Formula  Symmetry  System  Theory  Remark  Result
Co4 Hf1 Sc1  F-43m, #216  neutral point defect V_Hf, 24-atom cell, from the pure elements  r²SCAN  doubtful: the cells may be in different spin or electronic states, so their differences needn't come from the stated change  formation energy -0.5 eV
(11-20) Bi1 Li1 Sn3 Te5 surface  R3m, #160  6.6 Å film  N12  doubtful: it includes the strain energy of another functional's geometry  surface energy 0.3 J/m²
CrB-type YGe  Cmcm  (100) surface, 6.4 Å film  r²SCAN+rVV10  -  work function 4.0 eV
Al1 Fe2  -  film with its surfaces parallel to the (0001) planes, about 10 Å thick ({111} on the underlying cubic axes), with Cr for the outermost Fe  HSE06  -  net magnetic moment 2.0 μB per atom